Calculated properties

When an F atom (in ClF, which has no bond to the surface; bonded to Cl) of reacted ClF3 (split into ClF2 (on La) and F (on La)) on hydroxylated hexagonal La2O3(0001), with 10.0 OH per nm² (coverage 0.83 per nm²) is calculated with r2SCAN on r2SCAN+rVV10 geometries (remark: one of several forms of this termination; the surface is metastable, as it has a lower form; other products may be lower; a little less sure, as it converged slowly), the Bader charge of F (with the core hole, counting its charge) is 0.08 e and the adsorbate's gain of Bader electrons with the core hole (which overstates the charge transfer) is 0.19.
We ran r2SCAN on r2SCAN+rVV10 geometries on an F atom (in F5W; bonded to W, and to Al of the surface; F-W 2.12 Å, F-surface Al 1.78 Å) of reacted WF6 (split into F5W (on Al and O) and F (on Al)) on clean surface of Al2O3 in the amorphous phase (coverage 0.90 per nm²) (remark: one small patch, and a learned potential made the glass; other products may be lower; less sure, as electrons probably drifted into a level that the hole pulls down) and found that its Bader charge of F (with the core hole, counting its charge) is -0.02 e and its adsorbate's gain of Bader electrons with the core hole (which overstates the charge transfer) is 0.20.